Simulation summary

- WS2 multilayer (6 layers, AbA/BcB/AbA/BcB/CaC/BcB stacking, bottom to top), stacking order: bottom → top, anions: uppercase: optB86b-vdW (remark: not checked against measurements) interplanar spacing across the van der Waals gap between layers 1 and 2 from the bottom 3.067 Å, interplanar spacing across the van der Waals gap between layers 2 and 3 from the bottom 3.066 Å, interplanar spacing across the van der Waals gap between layers 3 and 4 from the bottom 3.066 Å, interplanar spacing across the van der Waals gap between layers 4 and 5 from the bottom 3.065 Å, interplanar spacing across the van der Waals gap between layers 5 and 6 from the bottom 3.067 Å
- hydroxyl-covered (0001) face of alpha-Al2O3 bearing 15.3 bridged OH groups per square nanometre, O atom (bonded to C and Ta; accepting 2 H bonds from O; one of 5 alike) of intact adsorbed Ta(OEt)5, coverage = 0.73/nm2: r2SCAN+rVV10 oxygen–carbon bond length 1.41 Å, oxygen–tantalum bond length 1.96 Å, minimum H···A hydrogen-bond distance with this atom as acceptor A and O as donor 1.94 Å, perpendicular height above the outermost heavy atom of the adsorbate-free substrate 2.5 Å